DFT results

DFT (r2SCAN) predicts that Au1 Nb1 [No. 123] has a theoretical density of 13.85 g cm⁻³, a unit-cell parameter a of 2.881 Å, a c-axis lattice parameter of 4.187 Å and an average nearest-neighbor distance at the 12-coordinate Au site of 2.908 Å.